Computed values

* C12H26N6O8 (space group P-1, triclinic): r²SCAN+rVV10 nearest-neighbour bond length d(H–N) 1.01 angstrom, nearest-neighbour bond length d(C–H) 1.09 angstrom, nearest-neighbour bond length d(H–O) 1.21 angstrom, nearest-neighbour bond length d(C–O) 1.24 angstrom, nearest-neighbour bond length d(C–N) 1.33 angstrom
* C26H42Si2 (space group P-1, triclinic): r²SCAN+rVV10 effective mass of electrons 12.00 mₑ
* TaV2B6 (space group P6/mmm): r²SCAN Ta-5d N(EF) per eV per Ta atom 0.37, V-3d N(EF) per eV per V atom 1.40, B-2p N(EF) per eV per B atom 0.089
* tetragonal Lu2Ge2O7: r²SCAN electron mass m* in the basal (ab) plane 0.46 mₑ, effective mass of electrons along the crystallographic c axis 0.37 mₑ